compound  space group  system  functional  surface formation energy [J/m²]
GaAlAs2  Cm  (010) surface, 10.0 Å film  DFT-r2SCAN  0.70